| compound | space group | functional | mean interband ε2 from 800 to 2500 nm |
|---|---|---|---|
| Ga1 Ge3 Ni2 | C222<sub>1</sub> | DFT (r2SCAN) | 40 |
| NbNiRu | Amm2 | DFT (r2SCAN) | 56 |